DFT results

hydroxylated α-cristobalite SiO<sub>2</sub>(101) (single silanols, 4.9 OH/nm²), band of the Ge-O stretch of OH bonded to Ge (mixed with the Ge-O stretch of O bonded to Ge and Hf; the higher in wavenumber of 2 such; one mode per cell) at the reacting site after the step Ge-O-H* + Hf(NMe2)4 → Ge-O-Hf(NMe2)3* + HNMe2 (earlier: GeCl4 binds at O-H and loses Cl as HCl, then H2O replaces the grafted group's Cl with OH, releasing HCl (three times)), 1.6 nm² cell
functional: PBEsol
remark: the product may have lower forms
average length of the stretching bonds: 1.738 angstrom

bare Mo(110) surface, band of the symmetric Mo-Si stretch of SiH bonded to three Mo (one mode per cell) at the reacting site before the step SiH3* → SiH2* + H* (earlier: SiH4 dissociates at its bond to H), 1.1 nm² cell
functional: rev-vdW-DF2
average length of the stretching bonds: 2.547 angstrom

a-InGaZnO<sub>4</sub> terminated by OH at an areal density of 6.9 nm⁻², band of the Si-H stretch of SiH2 bonded to N and O (the lower in wavenumber of 2 such; one mode per cell) at the reacting site before the step O-H* + O-SiH2(NEt2)* → (O)2SiH2* + HNEt2 (earlier: SiH2(NEt2)2 binds at O-H and loses NEt2 as HNEt2), 1.2 nm² cell
functional: rev-vdW-DF2
remark: one small patch, and a learned potential made the glass
average length of the stretching bonds: 1.507 angstrom

OH-covered monoclinic HfO<sub>2</sub>(-111) (2.3 terminal OH nm⁻², 2.3 bridging OH nm⁻²), band of the Hf-O stretch of O bonded to Hf and Ta (mixed with the antisymmetric Hf-O stretch of O bonded to three Hf and Ta; one mode per cell) at the reacting site after the step O-H* + TaCl5 → O-TaCl4* + HCl, 1.3 nm² cell
functional: r2SCAN+rVV10
remark: the product may have lower forms
average length of the stretching bonds: 2.110 angstrom
bond-projected interatomic force constant in Cartesian coordinates: 5.7 eV/Å²
contribution of the assigned motion to the band: 46 %